Simulation summary

| compound | space group | case | theory | remark | result |
|---|---|---|---|---|---|
| Rh2MgCaGe2 | #12 | neutral missing Ca atom (v(Ca)), 24-atom host supercell | PBEsol | - | mean density of states in a window of roughly ±0.4 eV centred on EF 0.467 states/eV per atom |
| FeVTa6 | #139 | - | r2SCAN | - | V/N 16.4 Å³/atom |
| CoTa | #63 | (010) surface plane, thickness t = 4.1 Å | HSE06 | - | mean density of states in a window of roughly ±0.2 eV centred on EF 0.866 states/eV per atom |
| RhAgCs2F6 | #225 | (110) surface plane, thickness t = 12.4 Å | HSE12 | - | calculated E_gap 3.78 eV |
| ordered Sn0.5Ge0.5Si2N4 | #6 | - | PBEsol+D3 | - | effective mass of electrons 0.47 m₀ |
| Ti5Cr | Cmmm | - | r2SCAN | - | ΔEf 0.08 eV atom⁻¹ |
| BaMnN3 | Cmcm | (100) surface, 8.3 Å film | BEEF-vdW | - | mean density of states in a window of roughly ±0.2 eV centred on EF 0.436 states/eV per atom |
| Cr3C | Pnma | (010) surface, 9.9 Å film | r2SCAN | - | γ_surf 3.63 J/m^2 |
| Rh6ZrSc | #123 | - | r2SCAN | - | V/N 15.0 Å³/atom |
| chalcopyrite CdGeP2 | I-42d | Pb substituting for Cd, 1 in 10 | SOGGA | - | calculated ε(lowest unoccupied) − ε(highest occupied) 0.269 eV |
| HfSiO4 | I41/amd | Au substituting for Si, 1 in 6 | HSE06 | - | unit-cell parameter a 6.568 angstrom; c 6.102 angstrom; mean dopant-site bond length (CN = 4) 1.906 angstrom; relative variation of the volume per atom 2.853 % |
| PbPdLa | #189 | (10-10) surface plane, thickness t = 13.4 Å | HSE06 | doubtful: it includes the strain energy of another functional's geometry | γ_surf 1.03 J/m^2 |
| WMo3Cu2Al10 | Cmmm | neutral Al vacancy (next to 6 Al, 2 Cu, 3 Mo and 1 W), 32-atom cell, from the pure elements | PBEsol | - | formation energy 3.08 eV |
| HfZrTiNi4As2P2 | Pm | - | SevenNet-0 (machine-learned potential) | - | V/N 15.0 Å³/atom |
| Y2NiIn | P4/mmm | (110) surface, 9.6 Å film | r2SCAN | - | average distance from each atom to its closest neighbor 2.831 angstrom; distance between the top and bottom atomic planes of the slab 7.458 angstrom; shortest interatomic distance 2.635 angstrom |
| PbSn3 | #122 | - | PBEsol+SOC | - | mean density of states in a window of roughly ±0.4 eV centred on EF 0.506 states/eV per atom; mixing enthalpy (reference states: Sn and Pb, both in space group I41/amd) 16.84 meV atom⁻¹ |
| WTaSSe3 | #187 | - | r2SCAN+rVV10 | - | unit-cell parameter a 3.343 angstrom; c 25.74 angstrom |
| Ni2CoFe2Mn | #123 | (110) surface plane, thickness t = 5.2 Å | r2SCAN | - | mean density of states in a window of roughly ±0.2 eV centred on EF 0.768 states/eV per atom; electron spin polarization in an energy window around EF -63.53 %; highest spin magnetic moment among all atomic sites 4.058 μ_B |
| ordered BeSe0.25Te0.75 | #115 | - | AM05 | - | calculated widest gap in the density of states around EF 1.861 eV; calculated ε(lowest unoccupied) − ε(highest occupied) 1.861 eV |
| GeSb4Se7 | #164 | Te incorporated on the Se sublattice (Te(Se)) (site 3 of 4), substitution level 1/28 | HSE06 | - | calculated widest gap in the density of states around EF 0.383 eV; calculated ε(lowest unoccupied) − ε(highest occupied) 0.383 eV |
| GaCuPdCa | #160 | - | r2SCAN | - | mean density of states in a window of roughly ±0.2 eV centred on EF 0.440 states/eV per atom; Fermi velocity averaged over the Fermi surface 7.539 10⁵ m/s |
| TaZr3Se8 | #12 | 2D sheet, thickness 1 layer | TM | - | mean density of states in a window of roughly ±0.2 eV centred on EF 0.321 states/eV per atom |
| Co2Ta | #227 | Cr incorporated on the Co sublattice (Cr(Co)), substitution level 1/16 | PBEsol | - | mean density of states in a window of roughly ±0.4 eV centred on EF 1.367 states/eV per atom; electron spin polarization in an energy window around EF -2.24 % |
| Fr2Se3 | Cmc21 | (110) surface, 6.5 Å film | PBEsol | - | γ_surf 0.14 J/m^2 |